Computed values

compound; space group; system; functional; result
brizziite (sodium antimonate); -; (10-11) slab, 4.5 Å slab; PBE; "mean nearest-neighbour (NN) spacing 2.005 Å; separation of the film's two opposite outermost atomic planes 3.711 Å; minimum interatomic distance 1.864 Å"
RuNiCo(010) surface; Imm2, #44; 5.3 Å slab; PBEsol; "mean nearest-neighbour (NN) spacing 2.438 Å; separation of the film's two opposite outermost atomic planes 3.447 Å; minimum interatomic distance 2.413 Å"
AlTaO4; Pbcn; (010) surface, 16.9 Å film; PBEsol; "mean nearest-neighbour (NN) spacing 1.857 Å; separation of the film's two opposite outermost atomic planes 15.73 Å; minimum interatomic distance 1.773 Å"
BiRh2Zr2Sb(11-20) surface; R3m, #160; 6.8 Å slab; PBE; "mean nearest-neighbour (NN) spacing 2.689 Å; separation of the film's two opposite outermost atomic planes 5.086 Å; minimum interatomic distance 2.589 Å"
lithium iodide; -; (001) slab, approximately 15 Å thick, with Cu on the outermost Li sites; PBEsol; "mean nearest-neighbour (NN) spacing 2.747 Å; z_max − z_min of the atomic positions 11.90 Å"
RhCo2; Immm; (001) surface, 3.8 Å film; PBEsol; "mean nearest-neighbour (NN) spacing 2.380 Å; separation of the film's two opposite outermost atomic planes 2.330 Å; minimum interatomic distance 2.330 Å"
silica(010) surface; Pna2_1, #33; 14.1 Å slab; PBEsol; "mean nearest-neighbour (NN) spacing 1.603 Å; separation of the film's two opposite outermost atomic planes 13.10 Å; minimum interatomic distance 1.525 Å"
Hf4Te7Se; -; free-standing 2D crystal; PBE; "mean nearest-neighbour (NN) spacing 2.822 Å; z_max − z_min of the atomic positions 3.583 Å; cell parameter a 7.883 Å; average nearest-neighbor distance around Se (CN = 3) 2.676 Å; average nearest-neighbor distance around Te (CN = 3) 2.899 Å"
AgMo(010) surface; P2_1/m, #11; 12.3 Å slab; PBEsol; "mean nearest-neighbour (NN) spacing 2.544 Å; separation of the film's two opposite outermost atomic planes 10.50 Å; minimum interatomic distance 2.341 Å"
Cu3InO2(0001) surface; R-3m, #166; 9.7 Å slab; PBEsol; "mean nearest-neighbour (NN) spacing 1.917 Å; separation of the film's two opposite outermost atomic planes 7.997 Å; minimum interatomic distance 1.816 Å"
indium; -; (100) slab, approximately 8 Å thick, with Sn on the outermost In sites; PBEsol; "mean nearest-neighbour (NN) spacing 3.065 Å; z_max − z_min of the atomic positions 6.019 Å; nearest-neighbor distance between a substituted site and the rest of the film 3.010 Å"
indium nitride(110) surface; F-43m, #216; 3.5 Å slab; PBEsol; "mean nearest-neighbour (NN) spacing 2.049 Å; separation of the film's two opposite outermost atomic planes 1.823 Å; minimum interatomic distance 2.049 Å"
rutile titanium dioxide(110) surface; -; 13.0 Å slab; PBEsol; "mean nearest-neighbour (NN) spacing 1.868 Å; separation of the film's two opposite outermost atomic planes 12.53 Å; minimum interatomic distance 1.794 Å"
In5P4As(100) surface; I-4m2, #119; 6.4 Å slab; PBE; "mean nearest-neighbour (NN) spacing 2.577 Å; separation of the film's two opposite outermost atomic planes 4.887 Å; minimum interatomic distance 2.547 Å"
In2Li(0001) surface; P-3m1, #164; 7.2 Å slab; PBE; "mean nearest-neighbour (NN) spacing 3.094 Å; separation of the film's two opposite outermost atomic planes 4.847 Å; minimum interatomic distance 3.094 Å"
InScN2(110) surface; P4/mmm, #123; 9.1 Å slab; PBEsol; "mean nearest-neighbour (NN) spacing 2.212 Å; separation of the film's two opposite outermost atomic planes 6.943 Å; minimum interatomic distance 2.139 Å"